DFT results

We ran HSEsol on antiperovskite La3AlC (remark: without LO-TO splitting) and found that its highest Γ-point phonon frequency is 143 cm^-1. We ran DFT (PBEsol) on orthorhombic RuGa2 (Fddd) ((100) in-plane biaxial strain of +1%) (remark: without LO-TO splitting) and found that its highest Γ-point phonon frequency is 283 cm^-1.